[Boltzmann equation in the hybrid HSE06] MgGa2SnN4 in Pc, temperature: 300, grain: 20: mean lattice thermal conductivity at 300 K by the Boltzmann equation in HSE06 = 62.10 W/(m K), lattice thermal conductivity in its worst direction at 300 K by the Boltzmann equation in HSE06 = 58.29 W/(m K), ratio of the best direction's lattice thermal conductivity to the worst's at 300 K by the Boltzmann equation in HSE06 = 1.12, mean width of the phonons, as a share of their frequency, at 300 K by the Boltzmann equation in HSE06 = 0.39 %, share of the lattice thermal conductivity that is tunnelling between modes at 300 K by the Boltzmann equation in HSE06 = 0.20 %, mean lattice thermal conductivity in HSE06 at 300 K in grains of 20 nm = 6.51 W/(m K)
[r2SCAN+rVV10] AgIn3Sb2Se2 in P-4m2: magnetic moment = 0.00 μB per atom